First-principles data

r2SCAN run on MoSc2PtO6 in #65 finished: net magnetic moment μ = 0.00 μ_B/atom
r2SCAN+D4 run on PCl17 in #146 finished: net magnetic moment μ = 0.00 μ_B/atom
PBE run on Ni2Si7P7 in #5 finished: net magnetic moment μ = 0.00 μ_B/atom
r2SCAN+rVV10 run on Li3Lu2Cl9 in P1 finished: net magnetic moment μ = 0.00 μ_B/atom
r2SCAN run on Zn2NI in #62 finished: net magnetic moment μ = 0.00 μ_B/atom
r2SCAN+U run on Mn3Ca2O8 in #12 (remark: the magnetic order is undecided) finished: net magnetic moment μ = 0.69 μ_B/atom
r2SCAN run on Sn4MnTc in #97 finished: net magnetic moment μ = 0.57 μ_B/atom
r2SCAN run on Ni2Co9Fe6Y2 in #166 finished: net magnetic moment μ = 1.66 μ_B/atom